r2SCAN+rVV10 gives K2Ce2US6 (#12) a m*_DOS (electrons) of 14 m₀, an effective DOS N_c (T = 300 K) of 1.3e+21 cm^-3, a spacing of the two lowest conduction bands in the spin channel of the CBM of 0.21 eV, an effective hole mass for density of states calculations of 24 m₀, an effective density of states for holes at T = 300 K of 3e+21 cm^-3 and a spacing between the uppermost valence band and the next one of like spin of 0.02 eV.
r2SCAN+rVV10 predicts that C15H11NO3S (P-1) has a m*_DOS (electrons) of 4.2 m₀, an effective DOS N_c (T = 300 K) of 2.2e+20 cm^-3, an energy difference between the first and second conduction bands of 0.17 eV, a hole effective mass of 9.0 m₀, an effective hole mass for density of states calculations of 6.5 m₀ and an effective density of states for holes at T = 300 K of 4.1e+20 cm^-3.